Formula; Symmetry; Functional; Atomic volume [Å^3/atom]
VMoN2; P-6m2; DFT-PBE; 9.4